Computed values

compound	symmetry	method	result
GeSi	R3m, No. 160	GFN1-xTB (tight binding)	total energy with respect to the P4322-ordered phase 4.329 meV/atom
FePdNi	Imm2	DFT (LDA)	density of electronic states g(E) within roughly 0.2 eV on either side of the Fermi level 0.746 states/eV per atom; mean Fermi velocity ⟨vF⟩ 3.653 10⁵ m/s; DOS spin polarization near EF -56.57 %; maximum local spin moment 2.782 Bohr magnetons